{"compound": "tetragonal Ba₂AuZn₄Al₃", "space_group": "P4̄m2", "method": "r2SCAN meta-GGA", "formation enthalpy [eV atom⁻¹]": -0.30}